Simulation summary

(0001) face of ruthenium with 25% of its hcp hollows filled by oxygen in a 2×2 superstructure, Cl atom (in Cl4W; bonded to W) of reacted WCl6 (split into Cl4W (on O and Ru) and 2 × Cl (on Ru)), coverage 0.99 per nm²; RPBE ΔSCF on r²SCAN+rVV10 geometries (remark: its lab check passed, but had no case like this; other products may be lower); Cl 2p3/2 core-level binding energy (CLBE, Fermi-level reference, aligned to one measured peak) 197.92 eV